Computed values

| crystal | space group | theory | shear modulus (Hill average) [GPa] | Young's modulus (Hill average) [GPa] | elastic constant C11 [GPa] | elastic constant C12 [GPa] | elastic constant C13 [GPa] | elastic constant C33 [GPa] |
|---|---|---|---|---|---|---|---|---|
| Zr12AlGaO2 | R-3 | SevenNet-0 (machine-learned potential) | 14.10 | 40.56 | 140.9 | 93.81 | 87.82 | 171.2 |